Computed values

Q: What does rev-vdW-DF2 give for GeOF<sub>2</sub> [Cc]?
A: The total magnetic moment per atom is 0.00 μB per atom.

Q: What does r2SCAN+rVV10 give for TaOF<sub>3</sub> [Cmcm]?
A: The total magnetic moment per atom is 0.00 μB per atom.

Task: estimate the r²SCAN result for GaMgY [P-62m].
Answer: total magnetic moment per atom 0.00 μB per atom

Q: What does r²SCAN give for Cu<sub>4</sub>PdY [F-43m]?
A: The total magnetic moment per atom is 0.00 μB per atom.

Q: What does r²SCAN give for Ag<sub>3</sub>RbSeBr<sub>2</sub> [Cmme]?
A: The total magnetic moment per atom is 0.00 μB per atom.

Task: estimate the PBEsol result for ReTaSr<sub>2</sub>O<sub>6</sub> [Fm-3m].
Answer: total magnetic moment per atom 0.09 μB per atom

Q: What does r²SCAN give for IrRh<sub>4</sub>Sc [Cmmm]?
A: The total magnetic moment per atom is 0.00 μB per atom.

Q: What does r2SCAN+rVV10 give for PbTl<sub>5</sub>SrH [P4/nmm]?
A: The total magnetic moment per atom is 0.00 μB per atom.

Task: estimate the r²SCAN result for Re<sub>2</sub>CaO<sub>8</sub> [P4/nnc].
Answer: total magnetic moment per atom 0.00 μB per atom

Task: estimate the r2SCAN+rVV10 result for MgNaPO<sub>4</sub> [P2<sub>1</sub>/c].
Answer: total magnetic moment per atom 0.00 μB per atom

Q: What does r²SCAN give for PdNiCaP<sub>2</sub> [I-4m2]?
A: The total magnetic moment per atom is 0.00 μB per atom.

Q: What does r²SCAN give for HfCaH<sub>4</sub> [R-3m]?
A: The total magnetic moment per atom is 0.00 μB per atom.

Task: estimate the r²SCAN result for GaPtCa [Pnma].
Answer: total magnetic moment per atom 0.00 μB per atom

Q: What does r²SCAN give for In<sub>4</sub>PdSr [Cmcm]?
A: The total magnetic moment per atom is 0.00 μB per atom.

Task: estimate the r²SCAN result for WMgC<sub>2</sub> [R-3m].
Answer: total magnetic moment per atom 0.00 μB per atom

Q: What does r2SCAN+rVV10 give for face-centered cubic Pb?
A: The total magnetic moment per atom is 0.00 μB per atom.

Task: estimate the r²SCAN result for Co<sub>2</sub>CaB<sub>2</sub> [Fddd].
Answer: total magnetic moment per atom 0.00 μB per atom

Task: estimate the r²SCAN result for AuLaO<sub>3</sub> [Pnma].
Answer: total magnetic moment per atom 0.00 μB per atom

Q: What does r2SCAN+rVV10 give for tetragonal Cs2TaO3F [I4mm]?
A: The total magnetic moment per atom is 0.00 μB per atom.

Q: What does r2SCAN+rVV10 give for Ni<sub>3</sub>GeTe<sub>2</sub> [P6<sub>3</sub>/mmc]?
A: The total magnetic moment per atom is 0.00 μB per atom.

Task: estimate the r2SCAN+U result for CoNiLi<sub>2</sub>O<sub>4</sub> [P2/c].
Answer: total magnetic moment per atom 0.00 μB per atom

Q: What does rev-vdW-DF2 give for KAsS<sub>2</sub> [Cc]?
A: The total magnetic moment per atom is 0.00 μB per atom.

Q: What does PBEsol give for CaLi<sub>2</sub>SiO<sub>4</sub> [Cm]?
A: The total magnetic moment per atom is 0.00 μB per atom.

Task: estimate the r²SCAN result for ThCe<sub>2</sub>O<sub>6</sub> [Immm].
Answer: total magnetic moment per atom 0.00 μB per atom

Task: estimate the r2SCAN+rVV10 result for ZnCdTe<sub>2</sub> [P-4m2].
Answer: total magnetic moment per atom 0.00 μB per atom

Q: What does PBEsol give for InTbLi<sub>2</sub> [Fm-3m] (remark: 4f moments left out)?
A: The total magnetic moment per atom is 0.00 μB per atom.

Q: What does r²SCAN give for cubic double perovskite UZnBa<sub>2</sub>O<sub>6</sub>?
A: The total magnetic moment per atom is 0.00 μB per atom.

Task: estimate the r²SCAN result for RhLiH [P4/mmm].
Answer: total magnetic moment per atom 0.00 μB per atom

Task: estimate the r²SCAN result for RbClO4 [I41/amd].
Answer: total magnetic moment per atom 0.00 μB per atom

Task: estimate the r2SCAN+rVV10 result for CsGeClF<sub>2</sub> [P2<sub>1</sub>/m].
Answer: total magnetic moment per atom 0.00 μB per atom

Q: What does r²SCAN give for Ni<sub>2</sub>NbTiP<sub>16</sub> [P312]?
A: The total magnetic moment per atom is 0.00 μB per atom.

Task: estimate the r²SCAN result for SnNa<sub>6</sub>As [P321].
Answer: total magnetic moment per atom 0.00 μB per atom